- TiBrCl(100) surface (P4/nmm), 6.9-Å-thick slab: PET-OMat-S+D3(BJ) (machine-learned potential) surface formation energy 0.4 J/m²
- wurtzite cadmium sulfide(11-20) surface (P63mc), 6.2-Å-thick slab: PBE0@PBE calculated energy band gap 3.7 eV; vs lab value: bulk CdS (greenockite, P63mc): band gap 2.4 eV
- HfTiN2(110) surface (P4/mmm), 8.8-Å-thick slab: DFT (PBEsol) surface formation energy 1.6 J/m²
- Mg2CuZnO4 (Pmmm): DFT-LDA (remark: doubtful: the cell and its end members may not have kept one structure) enthalpy of mixing ΔH_mix from the Pmmm end members Mg3ZnO4 and Cu3ZnO4 3.175 meV/atom
- 3C-silicon carbide (F-43m), neutral interstitial helium atom, 54-atom simulation cell: r2SCAN meta-GGA largest displacement of a host atom 0.052 angstrom
- NiCuAl5 (R3m): DFT (PBEsol) a 2.781 angstrom, c 44.47 angstrom
- hexagonal molybdenum ditelluride, ultrathin sheet, 3 ML: DFT (PBE) electron effective mass 0.54 m_0
- MgAl2H8 (magnesium alanate) (P-3m1): PBE+D3(BJ) (remark: doubtful) c 5.670 angstrom; vs lab value: a = 5.195, c = 5.854 Å (trigonal)